DFT (r2SCAN) run on Ti3N4 (Cmcm) finished: ΔE_f = -1.59 eV per atom